{"formula": "TiPdCdZn", "sg": "Pmm2, no. 25", "xc": "GGA-PBEsol", "heat of formation [eV per atom]": -0.22}
{"formula": "CdZnSeS", "sg": "Pmm2", "case": "3 + 3 superlattice", "xc": "r²SCAN", "directionally averaged hole effective mass (harmonic mean) [m₀]": 0.340}
{"formula": "MnCrN₂F₂", "sg": "Cmm2, no. 35", "case": "2 + 2 superlattice", "xc": "GGA-PBEsol", "crystal density [g/cc]": 4.538, "average nearest-neighbour interatomic distance [Å]": 1.857, "lattice constant a [Å]": 6.221, "cell parameter along the b axis [Å]": 7.041, "lattice constant c [Å]": 5.778, "average distance from Cr to its 6 nearest neighbors [Å]": 1.938}
{"formula": "WSeTe", "case": "2D slab, two layers, parallel, Se over W", "xc": "DFT-LDA", "remark": "doubtful", "VBM depth below vacuum [eV]": 4.42}
{"formula": "GaTe", "case": "sheet, two layers, parallel, Te over a hollow", "xc": "HSEsol", "remark": "doubtful", "CBM depth below vacuum [eV]": 3.81}
{"formula": "PbCl₂", "case": "2D slab, two layers, parallel, Cl over Cl", "xc": "rev-vdW-DF2", "calculated direct band gap [eV]": 3.330}
{"formula": "ordered NaTa₀.₅Nb₀.₅O₃", "sg": "R3, no. 146", "xc": "MACE-MPA-0 (machine-learned potential)", "Voigt–Reuss–Hill shear modulus [GPa]": 57.66, "Young's modulus E in the Hill approximation [GPa]": 147.4, "C11 [GPa]": 208.4, "C12 [GPa]": 68.79, "C13 [GPa]": 64.16, "C33 [GPa]": 186.7}
{"formula": "Nb₆GaSb", "sg": "P-4m2, no. 115", "case": "2 + 2 superlattice", "xc": "GGA-PBE", "heat of formation [eV per atom]": -0.23}